Simulation summary

clean W(110) surface, tetrakis(dimethylamido)hafnium adsorbed on a full inhibitor layer of diethyl sulfide (bound by Et2S → C2H5S* + C2H5*; 2.7 per nm²), less one molecule per cell,, cell footprint 1.48 nm² by transition-state theory on r2SCAN+rVV10 (remark: not checked against measurements; with estimated vibrations) => Arrhenius E_des for intact molecular desorption at 250 °C 0.86 eV, log10 of the desorption prefactor of the molecularly adsorbed species in s⁻¹ at 250 °C 19.1, base-10 logarithm of the rate constant for desorption of the intact molecule in s⁻¹ at 150 °C 8.8, base-10 logarithm of the rate constant for desorption of the intact molecule in s⁻¹ at 250 °C 10.8, base-10 logarithm of the rate constant for desorption of the intact molecule in s⁻¹ at 350 °C 12.1
amorphous Si3N4 with 4.3 NH2 and 4.3 NH per nm², tetrakis(dimethylamido)hafnium adsorbed on a full inhibitor layer of butylamine (bound by BuNH2 → C4H11N*; 1.7 per nm²), less one molecule per cell,, 1.16 nm² cell by transition-state theory on rev-vdW-DF2//r2SCAN+rVV10 (remark: not checked against measurements; one patch of a glass that a learned potential made; the slab has a lower form; with estimated vibrations) => Arrhenius E_des for intact molecular desorption at 250 °C 1.15 eV, base-10 logarithm of the rate constant for desorption of the intact molecule in s⁻¹ at 150 °C 10.1, base-10 logarithm of the rate constant for desorption of the intact molecule in s⁻¹ at 250 °C 12.7
amorphous SiO2 with 4.1 OH per nm², (2,4-dimethylpentadienyl)(ethylcyclopentadienyl)ruthenium adsorbed, 1.45 nm² cell by transition-state theory on ωB97M-V//r2SCAN+rVV10 (remark: not checked against measurements; one patch of a glass that a learned potential made; the slab has a lower form) => Arrhenius E_des for intact molecular desorption at 250 °C 1.19 eV, base-10 logarithm of the rate constant for desorption of the intact molecule in s⁻¹ at 150 °C 4.0, base-10 logarithm of the rate constant for desorption of the intact molecule in s⁻¹ at 250 °C 6.8, base-10 logarithm of the rate constant for desorption of the intact molecule in s⁻¹ at 350 °C 8.6, base-10 logarithm of the rate constant for desorption of the intact molecule in s⁻¹ at 450 °C 9.9
amorphous Al2O3 surface with an OH density of 7.2 nm⁻², MoO2Cl2 adsorbed on a full inhibitor layer of benzenethiol (bound by PhSH + OH* → C6H5S* + H2O; 2.7 per nm²), cell footprint 1.11 nm² by transition-state theory on rev-vdW-DF2//r2SCAN+rVV10 (remark: not checked against measurements; one patch of a glass that a learned potential made; the slab has a lower form; with estimated vibrations) => Arrhenius E_des for intact molecular desorption at 400 °C 0.87 eV, base-10 logarithm of the rate constant for desorption of the intact molecule in s⁻¹ at 250 °C 8.9, base-10 logarithm of the rate constant for desorption of the intact molecule in s⁻¹ at 400 °C 10.8, base-10 logarithm of the rate constant for desorption of the intact molecule in s⁻¹ at 550 °C 11.9
clean Ru(0001) surface, (cyclopentadienyl)tris(dimethylamido)hafnium adsorbed on a full inhibitor layer of methanesulfonic acid (bound by MeSO3H → CH3SO3* + ½ H2; 5.7 per nm²), cell footprint 1.57 nm² by transition-state theory on r2SCAN+rVV10 (remark: not checked against measurements; with estimated vibrations) => Arrhenius E_des for intact molecular desorption at 250 °C 0.65 eV, log10 of the desorption prefactor of the molecularly adsorbed species in s⁻¹ at 250 °C 19.1, base-10 logarithm of the rate constant for desorption of the intact molecule in s⁻¹ at 150 °C 11.3, base-10 logarithm of the rate constant for desorption of the intact molecule in s⁻¹ at 250 °C 12.8
amorphous HfO2 surface with an OH density of 6.7 nm⁻², MoCl5 adsorbed on a full inhibitor layer of acetic acid (bound by AcOH + OH* → C2H3O2* + H2O; 6.7 per nm²), cell footprint 1.19 nm² by transition-state theory on optB88-vdW//r2SCAN+rVV10 (remark: not checked against measurements; one patch of a glass that a learned potential made; with estimated vibrations) => Arrhenius E_des for intact molecular desorption at 400 °C 1.31 eV, base-10 logarithm of the rate constant for desorption of the intact molecule in s⁻¹ at 250 °C 6.4, base-10 logarithm of the rate constant for desorption of the intact molecule in s⁻¹ at 400 °C 9.2, base-10 logarithm of the rate constant for desorption of the intact molecule in s⁻¹ at 550 °C 11.0